With HSE06 hybrid DFT, we obtain for N on O's site with added H near the interface of amorphous Al2O3 on ZnO(11-20) (d<sub>int</sub> = 2.3 Å (in ZnO, from interface #1)) (remark: one site in one model; the passivant doesn't stay bonded at the defect; this method missed its lab check) an isotropic 14N hyperfine parameter at the most spin-polarized atom in charge state +4 of 23.1 MHz.

With HSE06 hybrid DFT, we obtain for a near-interface V_Ga at HfO<sub>2</sub>/GaN(0001) (4.2 Å into the GaN from interface 2 (N-face (000-1) GaN against HfO<sub>2</sub>), site bonded to 4 N) (remark: one site in one model; this method missed its lab check) an isotropic 14N hyperfine parameter at the most spin-polarized atom in charge state -2 of 37.2 MHz.